First-principles data

Compound; Method; Remark; Result
a-As0.18Se0.49S0.33; r2SCAN with HSE06's shift; "a learned potential made the glass; this method failed a lab check: Tauc gap, between like materials"; calculated optical band gap (Tauc) 1.66 eV
a-Zn0.44Ga0.27Sn0.2Si0.09O1.42; r2SCAN with HSE06's shift; a learned potential made the glass; n(633 nm) 1.946
a-As0.18Te0.69Se0.13; r2SCAN with HSE06's shift; a learned potential made the glass; n(1550 nm) 4.493
a-Si0.64Al0.31Na0.05O1.77; r²SCAN; a learned potential made the glass; DC dielectric constant 5.10